When AlGaPAs (112̄0) (P3m1, No. 156) (5.9 Å thick layer) is calculated with r2SCAN, the E_vac − E_VBM is 5.75 eV.

When the (010) surface of MgCd2ZnO4 (C2/m) (7.9 Å film) is calculated with r²SCAN+rVV10, the E_vac − E_VBM is 4.83 eV.

When Sn₅STe₄ (112̄0) (R3̄m, No. 166) (8.8 Å thick layer) is calculated with LDA, the E_vac − E_VBM is 4.79 eV.

We ran r²SCAN+rVV10 on MnSr₂O₃Cl (100) (P4/nmm, No. 129) (5.8 Å thick layer) and found that its E_vac − E_VBM is 3.44 eV.

We ran optB88-vdW on a (010)-oriented film of LaPTe (approximately 8 Å thick, indexed in the ordered unit cell, with S on the outermost Te sites) and found that its E_vac − E_VBM is 4.09 eV.

When LuO₂ (010) (C2/m, No. 12) (5.3 Å thick layer) is calculated with r2SCAN, the E_vac − E_VBM is 4.09 eV.

When the (010) surface of barium trisulfide (BaS₃) (Aea2, No. 41) (8.6 Å thick layer) is calculated with HISS+SOC, the E_vac − E_VBM is 5.79 eV.

When HgCs₂ClBr₃ (100) (Immm, No. 71) (13.6 Å thick layer) is calculated with HSE06, the E_vac − E_VBM is 5.88 eV.

When a (110) film of WTiO4 (about 7 Å thick ({100} on the underlying tetragonal axes), with Se for the outermost O) is calculated with WC, the E_vac − E_VBM is 5.28 eV.

We ran HISS on CoCeC₂ (010) (Cc, No. 9) (5.2 Å thick layer) (remark: doubtful: this k-mesh is coarse for a metal) and found that its E_vac − E_VBM is 3.39 eV.

We ran r2SCAN on Pb₅S₂SeTe₂ (010) (C2/m, No. 12) (8.7 Å thick layer) and found that its E_vac − E_VBM is 4.83 eV.

When Hg₄CdTe₅ (100) (I4̄m2, No. 119) (9.2 Å thick layer) is calculated with LDA, the E_vac − E_VBM is 5.15 eV.

We ran PBEsol on Zn₃Cd₂S₃Se₂ (100) (Imm2, No. 44) (7.9 Å thick layer) and found that its E_vac − E_VBM is 5.80 eV.

We ran PBEsol+D3 on corundum-type indium oxide (112̄0) (8.3 Å thick layer) and found that its E_vac − E_VBM is 6.41 eV. As measured, In2O3 (Ia-3) has an ionisation energy of 8.15 eV.

When a 2D form of PtZrHfSe₆ (Cm, No. 8) (1 layer thick) is calculated with mBEEF, the E_vac − E_VBM is 5.83 eV.

We ran vdW-DF2 on AlInCu₂Se₄ (100) (I4̄2m, No. 121) (8.5 Å thick layer) and found that its E_vac − E_VBM is 5.12 eV.

When Pb₄MgSe₅ (010) (C2/m, No. 12) (8.4 Å thick layer) is calculated with HSEsol, the E_vac − E_VBM is 5.18 eV.

When SnLiRbCl₆ (112̄0) (P312, No. 149) (13.0 Å thick layer) is calculated with r2SCAN, the E_vac − E_VBM is 6.76 eV.

We ran HSE06 on a 2D form of ZrSe₂I₂ and found that its E_vac − E_VBM is 6.40 eV.

When Cl substituting for S in a sheet of SrS2O6 (7.14% Cl) is calculated with WC, the E_vac − E_VBM is 5.69 eV.

We ran r²SCAN+D3(BJ) on the (100) surface of NaCaClBr2 (Cmcm) (8.2 Å film) and found that its E_vac − E_VBM is 6.50 eV.

We ran LAK on a 2D form of germanium monoxide (GeO) and found that its E_vac − E_VBM is 5.92 eV.

We ran HSE06 on the (100) surface of InGaBSb3 (Imm2) (4.1 Å film) and found that its E_vac − E_VBM is 4.64 eV.

We ran HSE06 on Zn₄MgSe₄Te (100) (Imm2, No. 44) (8.2 Å thick layer) and found that its E_vac − E_VBM is 5.98 eV.